Simulation summary

formula, case, functional, shortest bond from adsorbate In to surface Ru [angstrom], largest change in d(In–Cl) from the free to the adsorbed molecule [angstrom]
InCl3 over a complete fcc-hollow H adlayer on Ru(0001), "adsorbed without dissociation, 0.99/nm²", r2SCAN+rVV10, 2.90, 0.067